Simulation summary

B3LYP predicts that ordered CdSiAs<sub>1.5</sub>P<sub>0.5</sub> in C2, monoclinic has an energy of formation of -0.2 eV per atom.
r2SCAN+rVV10 gives AlTi<sub>2</sub>Se<sub>4</sub> in Fd-3m, cubic an energy of formation of -1.2 eV per atom.